We ran RPA@r2SCAN on trigonal NaKZnS2 (P3m1) and found that its formation enthalpy is -0.89 eV/atom.